{"compound": "TlTeS", "space_group": "P1", "system": "under biaxial strain of +2.25% in the (001) plane, other dimensions fixed", "method": "r2SCAN", "softest optical mode frequency at q = 0 (negative if unstable) [cm⁻¹]": 29.79}
{"compound": "ordered Sn0.5Ge2.5N4", "space_group": "Pm", "method": "r2SCAN", "electron effective mass m* [m_e]": 0.23}
{"compound": "nickel arsenic sulfide", "space_group": "Pmn21", "method": "r2SCAN", "electrical resistivity at 300 K [μΩ-cm]": 25}
{"compound": "hexagonal tantalum disilicide", "method": "PBEsol", "formation energy from the elements [eV per atom]": -0.6, "measured": "formation enthalpy -27.9 kcal/mol (298 K)"}
{"compound": "LuAuSi", "space_group": "P63/mmc", "method": "HSE06", "remark": "doubtful", "electronic density of states near the Fermi level (within about 0.2 eV) [states/eV per atom]": 0.332}
{"compound": "Zr6Ti4AgPd", "space_group": "I4/mmm", "method": "r2SCAN", "electronic density of states near the Fermi level (within about 0.4 eV) [states/eV per atom]": 1.062}
{"compound": "wurtzite cadmium sulfide", "system": "at 6 gigapascals", "method": "GLLB-SC", "calculated band gap [eV]": 2.6, "measured": "CdS (hexagonal, P63mc) at ambient pressure: band gap 2.42 eV"}
{"compound": "VNb", "space_group": "P4/nmm", "method": "WC", "electronic density of states near the Fermi level (within about 0.2 eV) [states/eV per atom]": 1.553, "average band velocity magnitude at E_F [10⁵ m/s]": 3.821}